DFT results

Crystal; Space group; System; experimental value; Theory; Remark; Result
Zr13Pd11Cu2Pb13; P1; -; -; DFT (r2SCAN); -; theoretical E_g 0.00 eV
Tl3YO6; Ia-3; -; -; DFT (r2SCAN); -; "shear elastic modulus 35 GPa; Young's modulus of elasticity 97 GPa"
Zn2CoTa; F-43m; -; -; DFT (r2SCAN); -; E_f -0.01 eV per atom
AlMgBO4; P21; -; AlMgBO4 (sinhalite, Pnma): density 3.52 g/cm³ (single crystal, brownish-green natural gem, highest values found); DFT (r2SCAN); -; "calculated density 3.48 g/cm^3; cohesive energy E_c 6.26 eV per atom"
Al8ZnPt4Ni6Ti(1110) surface; I4/mmm; -; -; DFT (r2SCAN); on (1 1 10), C next to Ti, H to Pt; r2SCAN dissociative adsorption energy of CH4 (adjacent fragments) 0.20 eV
Hg2SiO4; Fddd; -; -; DFT (r2SCAN); -; volume per atom 14.3 Å^3/atom
TaHfB4; R3m; -; -; DFT (r2SCAN); -; E_f -0.88 eV per atom
CsTi3O6; Cm; (001) surface; -; DFT (r2SCAN); may be polar; specific surface energy 0.32 J/m2
CaCoSi2; Pbcm; -; -; DFT (r2SCAN); -; theoretical E_g 0.00 eV
PrClF2; P-3m1; -; -; r2SCAN+rVV10; -; "shear elastic modulus 23 GPa; Young's modulus of elasticity 60 GPa"
Al2CdSiN4; Pmn21; -; -; hybrid DFT (HSE06); -; E_f -1.04 eV per atom
thallium metaborate (TlBO2); P41; -; -; hybrid DFT (HSE06); -; theoretical E_g 3.63 eV
KS6; C2; -; -; r2SCAN+rVV10; -; volume per atom 27.5 Å^3/atom
Bi2Ga6Rh8Ba; P4/nmm; -; -; DFT (r2SCAN); -; volume per atom 17.3 Å^3/atom
Sn2NaKO3; P213; -; -; hybrid DFT (HSE06); -; theoretical E_g 1.43 eV
Cs3B3Te2Se4; C2/c; -; -; r2SCAN+rVV10; -; E_f -0.66 eV per atom
ditungsten trinitride (W2N3); P63/mcm; (30-34) face; -; DFT (r2SCAN); -; specific surface energy 2.64 J/m2
Th3SrSb2; P4/nmm; -; -; r2SCAN+rVV10; -; "shear elastic modulus 28 GPa; Young's modulus of elasticity 75 GPa"
WAl2N4; R-3; -; -; r2SCAN+rVV10; -; E_f -1.10 eV per atom
PbTl9Au19PdAs4P16; Pm; -; -; DFT (r2SCAN); -; incompressibility 76 GPa
Ga2SbP; Pna21; -; -; r2SCAN+rVV10; -; magnetic moment 0.00 μB per atom
Hg4SiTe6; P213; -; -; r2SCAN+rVV10; -; "calculated density 7.27 g/cm^3; formation energy with respect to competing phases 77 meV atom⁻¹; cohesive energy E_c 2.15 eV per atom"
Sr2C2O; Pnma; -; -; DFT (r2SCAN); -; incompressibility 50 GPa
Hf3YN5; Cm; He_{i} defect; -; DFT (r2SCAN); -; change in total magnetization of the cell upon insertion of one He atom 0.00 μ_B
Sn4Cu4Sc3Na2; R-3m; -; -; r2SCAN+rVV10; -; volume per atom 20.3 Å^3/atom
Pt2Br3F5; P21; -; -; hybrid DFT (HSE06); -; theoretical E_g 2.40 eV
Fe24TeS47; Pm; -; -; HSEsol; -; theoretical E_g 2.39 eV
Ti2TaC2N; P-3m1; (01-13) surface; -; DFT (r2SCAN); -; workfunction 3.63 eV
Cu4Si; I4/m; (121) surface; -; the study of adsorption in BEEF-vdW (on RPBE's structures); -; "BEEF-vdW ensemble standard deviation of the OH adsorption energy 0.33 eV; BEEF-vdW ensemble spread of the Cl* binding energy 0.15 eV; Bayesian error estimate (BEEF-vdW) for the difference in chlorine and OH adsorption energies 0.33 eV"
Sc15Zr21B4C36; P4/mmm; -; -; DFT (r2SCAN); -; "calculated density 5.25 g/cm^3; formation energy with respect to competing phases 74 meV atom⁻¹; cohesive energy E_c 7.08 eV per atom; total DOS at the Fermi energy 0.26 per eV per atom"
BaGeN2; Cmce; against: water; -; G0W0 from r2SCAN; -; theoretical G0W0 band gap 3.70 eV
Ga4CuLi3Si8O24; P1; -; -; DFT (r2SCAN); -; "calculated density 3.97 g/cm^3; formation energy with respect to competing phases 37 meV atom⁻¹; cohesive energy E_c 5.75 eV per atom"